Calculated properties

CsMn2F7 (Cmmm) by PBE+U → ΔEf -2.83 eV per atom
HfSiC2 (P6_3mc, No. 186) by DFT-LDA (remark: doubtful: it includes the strain energy of another functional's geometry) → ΔEf -0.04 eV per atom
ZrTi2Ta2N5 (R3m, No. 160) by r2SCAN meta-GGA → ΔEf -1.57 eV per atom
Ti3N2O3 (Cmc21) by DFT (PBEsol) → ΔEf -2.42 eV per atom
Ho6Co2Ga (Immm) by DFT (PBE) → ΔEf -0.30 eV per atom
NbTe2, ultrathin sheet by DFT (PBE) → ΔEf -0.43 eV per atom
HfTi2O6 (C2, No. 5) by DFT (PBE) → ΔEf -3.10 eV per atom
ordered SnS1.5Se0.5, ultrathin sheet by r2SCAN meta-GGA (remark: doubtful: it includes the strain energy of another functional's geometry) → ΔEf -0.46 eV per atom
Y4Sb2S3 (P-43m, No. 215) by DFT-LDA (remark: doubtful: it includes the strain energy of another functional's geometry) → ΔEf -1.07 eV per atom
HgCdSSe (P3m1, No. 156) by MACE-MPA-0 (machine-learned potential) → ΔEf -0.39 eV per atom
HgLiTe (Pnma, No. 62) by DFT-LDA (remark: doubtful: it includes the strain energy of another functional's geometry) → ΔEf -0.45 eV per atom
PbHgS2 (R3m, No. 160) by PET-MAD-S 1.6+D3(BJ) (machine-learned potential) → ΔEf -0.39 eV per atom
Zr2Ta3N5 (I4/mmm, No. 139) by DFT (PBEsol) → ΔEf -1.42 eV per atom
IrNiCu2 (P4mm, No. 99) by SevenNet-l3i5 (machine-learned potential) → ΔEf 0.11 eV per atom
NaBiF2I2 (P4mm, No. 99) by DFT (PBE) → ΔEf -1.59 eV per atom
Sr3PCl3 (Pm-3m) by PET-OMat-S+D3(BJ) (machine-learned potential) → ΔEf -2.25 eV per atom
TiNbCo4Al2 (Pmm2, No. 25) by r2SCAN meta-GGA (remark: doubtful: it includes the strain energy of another functional's geometry) → ΔEf -0.16 eV per atom
CsV2P2 (I4/mmm) by DFT (PBEsol) → ΔEf -0.54 eV per atom
Li2Ag4PtNi (R-3m, No. 166) by DFT (PBE) → ΔEf -0.10 eV per atom
In2AlBZrO6 (R3m) by DFT (PBE) → ΔEf -2.13 eV per atom
MgCd2S2Se (P3m1, No. 156) by DFT (PBE) → ΔEf -0.85 eV per atom
Sc2Ge2Te5 (P-3m1, No. 164), ordering with P-3m1 symmetry, 0% of pairs unlike by DFT-LDA (remark: doubtful: it includes the strain energy of another functional's geometry) → ΔEf -0.62 eV per atom
Sn3TiS4Se4 (P3m1, No. 156) by DFT (PBEsol) (remark: doubtful: it includes the strain energy of another functional's geometry) → ΔEf -0.57 eV per atom
CoNi3Si4 (R3, No. 146) by r2SCAN+rVV10 → ΔEf -0.44 eV per atom